Calculated properties

CaCd2ZnO4 in Cm by DFT-PBEsol (remark: doubtful: it includes the strain energy of another functional's geometry) → E_rel (reference: Pm ordering, 46% unlike pairs) -9.246 meV per atom
ordered MgS0.25Se0.25Te0.5 in #6, Pm ordering, 62% unlike pairs by r2SCAN+D4 (remark: doubtful: it includes the strain energy of another functional's geometry) → E_rel (reference: Pm ordering, 46% unlike pairs) -22.29 meV per atom
Cd4AsPCl2 in #1 by HSEsol (remark: doubtful: it includes the strain energy of another functional's geometry) → E_rel (reference: Pm ordering, 46% unlike pairs) -53.34 meV per atom
Al4AsPSb2 in Fmm2 by PW91 (remark: doubtful: it includes the strain energy of another functional's geometry) → E_rel (reference: Pm ordering, 46% unlike pairs) -0.957 meV per atom
In8P3As5 in Pm, Pm order with 54% unlike pairs by DFT-HSE06 (remark: doubtful: it includes the strain energy of another functional's geometry) → E_rel (reference: Pm ordering, 46% unlike pairs) -0.603 meV per atom
Mg2CdZnTe4 in Pm, Pm order with 62% unlike pairs by DFT-PBE → E_rel (reference: Pm ordering, 46% unlike pairs) 1.987 meV per atom
Cd4S2TeSe in Pmm2, Pm order with 62% unlike pairs by DFT (LDA) (remark: doubtful: it includes the strain energy of another functional's geometry) → E_rel (reference: Pm ordering, 46% unlike pairs) 6.535 meV per atom
ordered CdSe0.375Te0.625 in #6, Pm ordering, 33% unlike pairs by bond-order (force field) → E_rel (reference: Pm ordering, 46% unlike pairs) -0.480 meV per atom